Computed values

transition-state theory on r2SCAN+rVV10 predicts that the reaction O-[C4H12NSi]* + Ru(EtCp)(dmpd) → O-Ru(EtCp)* + [C4H12NSi]dmpd (Ru(EtCp)(dmpd) = (2,4-dimethylpentadienyl)(ethylcyclopentadienyl)ruthenium) at a full inhibitor layer of bis(dimethylamino)dimethylsilane (bound by SiMe2(NMe2)2 + H* → SiC4H12N* + C2H7N; 0.7 per nm²) on methylated amorphous SiO2 with 2.8 Si-CH3/nm² and 1.4 OH/nm² (model of SiOCH) (in-plane cell area 1.45 nm², pressure of the gas 10 Pa) (remark: not checked against measurements; a higher saddle may lie on the way; one patch of a glass that a learned potential made; the slab may have a lower form; with estimated vibrations) has a log10 of the prefactor of the reaction from the adsorbed state in s⁻¹ (250 °C) of 13.7 and a log10 of the rate constant of the reaction from the adsorbed state in s⁻¹ (250 °C) of -17.9.